Computed values

Compound & System & Functional & Remark & ΔH(298 K) relative to separated reactants [kJ/mol] \\
\hline
reactant complex of the gas-phase protolysis Si(CH3)3(N(CH3)2) + HCOOH → Si(CH3)2(N(CH3)2)(OCHO) + CH4 & multiplicity = 1 & r2SCAN-D4//ωB97X-D3(BJ) & not checked against measurements & -54.0 \\
complex of Hf(SiHCl2)F3 with HF resulting from gas-phase silyl group transfer between HfF4 and SiH2Cl2 & multiplicity = 1 & r2SCAN-D4//ωB97X-D3(BJ) & not checked against measurements & 153.8 \\
the product complex of the gas-phase ligand exchange MoF5 + BH3 → MoHF4 + BH2F & doublet & r2SCAN-D4//ωB97X-D3(BJ) & not checked against measurements & -82.2 \\
reactant complex of the gas-phase oxidative addition Ru(chd)(CO)2 + H2O → RuH(chd)(OH)(CO)2 & singlet; chd: 1,3-cyclohexadiene & PBE0-D3(BJ)//ωB97X-D3(BJ) & not checked against measurements & -48.1 \\
the reactant complex of the gas-phase reaction Si(CH3)2(N(CH3)2)2 + Si(O)(OSiH3)2 → Si(CH3)2(N(CH3)2)(OSi(OSiH3)2(N(CH3)2)) & singlet; second reactant: a molecular model of a silanone, which is an Si=O; surface modeled: silica & ωB97M-V//ωB97X-D3(BJ) & not checked against measurements & -184.3 \\
product complex of the gas-phase reaction Hf(N(CH3)2)3Cp + Si(OH)(NH2)3 → Hf(OSi(NH2)3)(N(CH3)2)3 + CpH & singlet; second reactant: a molecular model of a silanol on nitride; surface modeled: silicon nitride & PW6B95-D3(BJ)//ωB97X-D3(BJ) & not checked against measurements & -42.6 \\
gas-phase RhCl3 + Zn(C2H5)2 ligand-exchange product complex before dissociation into Rh(C2H5)Cl2 and Zn(C2H5)Cl & multiplicity = 1 & r2SCAN-D4//ωB97X-D3(BJ) & not checked against measurements; a ground state's spin is unsure & -340.9 \\
reactant complex for MoCl5 + cyclo[OSiH2OSiH2OSiH2OSiH2] → Mo(OSiH2OSiH2OSiH2OSiH2Cl)Cl4 in the gas phase & doublet; second reactant: a molecular model of a siloxane ring of four Si; surface modeled: silica & PW6B95-D3(BJ)//ωB97X-D3(BJ) & not checked against measurements & -44.1 \\